DFT results

ordered Na0.5Cs0.5BaCl3 (space group R3, rhombohedral)
functional: LDA
electron effective mass: 0.44 m0

W3Nb2Ta (space group P4/mmm, tetragonal)
functional: PBEsol
density of electronic states g(E) within roughly 0.2 eV on either side of the Fermi level: 0.670 states/eV per atom

ordered PbSe0.75Te0.25 (space group Cmmm, orthorhombic)
functional: SevenNet-l3i5 (machine-learned potential)
E_f: -0.5 eV atom⁻¹

PbLu2I2 (space group R-3m, rhombohedral)
functional: optB88-vdW
mean atomic volume: 35 Å³/atom